Computed values

r2SCAN+U gives Rb3CoO4 (space group Imm2) a mean atomic volume of 20.1 A^3/atom.
r2SCAN gives Zr8Ir (space group I4/mmm) a mean atomic volume of 21.6 A^3/atom.
r2SCAN predicts that Y3AlN2 (space group P63/mmc) has a mean atomic volume of 18.4 A^3/atom.
r2SCAN gives HfNbMn4 (space group P-3m1) a mean atomic volume of 15.2 A^3/atom.
r2SCAN gives Y2Co15Ni2 (space group R-3m) a mean atomic volume of 12.6 A^3/atom.
r2SCAN predicts that BaMg2Ag2Sn2 (space group R-3m) has a mean atomic volume of 25.7 A^3/atom.
r2SCAN predicts that SrCa2Pt2 (space group P4/mbm) has a mean atomic volume of 25.8 A^3/atom.
r2SCAN gives Na2Ba4Mo2O11 (space group Amm2) a mean atomic volume of 15.5 A^3/atom.
r2SCAN gives Ni8Ga2P (space group Immm) a mean atomic volume of 11.3 A^3/atom.
r2SCAN gives Sc2Ni3Al5 (space group Cmc21) a mean atomic volume of 15.1 A^3/atom.
r2SCAN+rVV10 gives Ba3InSe4Br (space group I4/mcm) a mean atomic volume of 31.2 A^3/atom.
r2SCAN gives TlPbVO5 (space group C2/c) a mean atomic volume of 15.0 A^3/atom.